Cu7Fe in Fm-3m / PBEsol (remark: not the ground state) / calculated band gap Eg 0.00 eV
TiCu2Al in P63/mmc, (0001)-plane biaxial strain: +1.5%, cell clamped out of plane / r²SCAN / calculated band gap Eg 0.00 eV
Xe in Fm-3m / LDA / elastic stiffness constant C44 4.41 GPa / polycrystalline Poisson's ratio ν (Hill average) 0.282
Dy2IrRu3Si4 in C222 / TASK / average DOS within approximately ±0.2 eV of the Fermi level 1.168 states/eV per atom / spin polarization near the Fermi level -67.62 % / maximum site-projected spin moment 4.691 μB
Hg4ZnSeTe4 in I-4m2, (001) biaxial strain, ε = +1% / PET-OMAD-S (machine-learned potential) / volume 32.2 Å³ per atom
HgZn3SSe3 in Cm / MS1 / calculated band gap Eg 0.89 eV
Sr2Zn3Ga4Si in P-4m2, (001)-plane biaxial strain: +1.6%, cell clamped out of plane / r²SCAN (remark: doubtful) / average DOS within approximately ±0.2 eV of the Fermi level 0.264 states/eV per atom / strain energy 3.680 meV atom⁻¹
2H-YCuO2 in P63/mmc, -1.5% biaxial strain in the (0001) plane / GW (G0W0 from r²SCAN) / calculated direct band gap 3.728 eV / median of the optical transition energies 7.902 eV
L12 TiCo3 in Pm-3m, +1.6% uniaxial strain along [111] / PBEsol (remark: doubtful) / average DOS within approximately ±0.2 eV of the Fermi level 1.133 states/eV per atom / spin polarization near the Fermi level -72.33 %
Ba2IrScO6 in I4/mmm / TM / magnetic moment 0.20 μB/atom
TaVTi2Se8 in P-1 / HISS / calculated band gap Eg 0.00 eV
In3GaNAs3 in R3m / PBEsol / formation energy 0.09 eV per atom
BiAgSe2 in P-421m / r²SCAN / calculated direct band gap 0.717 eV
UIrSb in F-43m / HSE06 / calculated band gap Eg 0.00 eV
Ag2MnSiS4 in I-42m, 120° magnetic spiral / r²SCAN / magnetic moment 0.00 μB/atom
Li2AgAuP4 in P1 / PBEsol0 / volume 17.2 Å³ per atom
RbNa2VO4 in I-42m / DD-r²SCANH / calculated direct band gap 7.646 eV
In3GaP4O16 in C2 / MS2 / calculated band gap Eg 3.02 eV
Sc2Te3 (scandium(III) telluride) in Fddd / HSE06 / longest Te bond length in the first coordination shell 2.954 Å
Y5Mo2O12 in C2/m, [100] axis strained uniaxially by +3% / r²SCAN / longest Mo bond length in the first coordination shell 2.108 Å / average lateral strain -0.841 %
La2Ni4CuSi3 in P-4m2, -0.5% biaxial strain in the (110) plane / r²SCAN / reflectivity R(λ = 589 nm) 53.33 % / optical constant n at 589 nm 2.575 / absorption index k at 589 nm 3.047 / optical constant n at 193 nm 1.613 / absorption index k at 193 nm 1.938
MoPd5Si4 in P4/mmm / PBEsol / average DOS within approximately ±0.2 eV of the Fermi level 0.486 states/eV per atom / G_VRH 40.34 GPa / Young's modulus (Voigt–Reuss–Hill average) 113.2 GPa / elastic stiffness constant C11 237.0 GPa / elastic stiffness constant C12 166.0 GPa / elastic stiffness constant C13 179.7 GPa
Y3Tl in Pm-3m / HISS / volume 29.4 Å³ per atom
Cu2HgSiS4 in I-42m / PBEsol / onset energy of strong light absorption (abs. coeff. 10/μm) 1.795 eV / reflectivity R(λ = 589 nm) 29.75 % / optical constant n at 589 nm 3.186 / absorption index k at 589 nm 0.787 / optical constant n at 193 nm 2.256 / absorption index k at 193 nm 1.696